r2SCAN gives monoclinic LaTiNbO<sub>6</sub> (space group C2) a highest longitudinal-optic (LO) polar mode frequency of 799 cm^-1.
r²SCAN with spin–orbit coupling gives holes in orthorhombic MgZr<sub>2</sub>O<sub>5</sub> (space group Cmcm) a Seebeck coefficient (1e+18 cm⁻³ doping, 600 K) of 777 μV K⁻¹, a Seebeck coefficient (1e+19 cm⁻³ doping, 600 K) of 578 μV K⁻¹, a Seebeck coefficient (1e+20 cm⁻³ doping, 600 K) of 381 μV K⁻¹ and a Seebeck coefficient (1e+21 cm⁻³ doping, 600 K) of 195 μV K⁻¹.
r2SCAN gives BaSr2F6 (space group I4/mmm) (at 300 K) a κ<sub>ph</sub> of 5.6 W/m·K, an isotopically pure κ<sub>ph</sub> of 5.6 W/m·K, a phonon thermal conductivity for a grain size of 100 nm of 3.8 W/m·K, a lattice thermal diffusivity (D<sub>lat</sub>) of 2.6 mm²/s, a volumetric heat capacity at constant volume of 2.19 MJ/(m³ K) and an anharmonic linewidth/frequency (heat-capacity-weighted, %) of 2.7.
r2SCAN gives hexagonal Hf<sub>5</sub>Si<sub>3</sub> (space group P6<sub>3</sub>/mcm) (temp. 300 K) a heat-carrier mean free path (median) of 130 nm, a median speed of heat-carrying phonons of 2.6 km s⁻¹ and a thermal-conductivity-weighted median phonon lifetime of 58 ps.